First-principles data

| crystal | space group | functional | result |
|---|---|---|---|
| Rb$_{2}$YbCuCl$_{6}$ | Fm-3m | r2SCAN+rVV10 | sizes of spin moments (with spin-orbit coupling, Yb) 0.53 μB; sizes of spin moments (with spin-orbit coupling, Cu) 0.26 μB; net spin moment (with spin-orbit coupling) 0.89 μB per formula unit |
| Fe$_{14}$RuIr | Cmmm | DFT-r2SCAN | sizes of spin moments (with spin-orbit coupling, Ru) 0.74 μB; sizes of spin moments (with spin-orbit coupling, Ir) 0.61 μB; net spin moment (with spin-orbit coupling) 39.11 μB per formula unit |